We ran PBEsol+D3 on the (110) surface of BaCa4Te5 [C2/m] (8.6 Å film) and found that its conduction band minimum below the vacuum level is 2.4 eV.
We ran r2SCAN+SOC on Ga1 Ni1 Zr1 [P-62m, no. 189] and found that its near-Fermi-level density of states (DOS, window half-width ≈ 0.2 eV) is 0.335 states/eV per atom.
When Co1 Rh1 Ti4 [P4/mmm, no. 123] is calculated with DFT (PBEsol), the near-Fermi-level density of states (DOS, window half-width ≈ 0.4 eV) is 0.837 states/eV per atom.
When the point defect Si_{O} (next to 1 Mg and 3 Nb) in Mg3 Nb6 O11 [P-3m1, no. 164] (1-in-22 replacement) is calculated with r2SCAN meta-GGA, the length of lattice vector a is 6.089 Å, the c-axis length is 7.603 Å, the average bond length at the dopant site (4 nearest neighbors) is 2.482 Å and the volume change per atom is 3.187 %.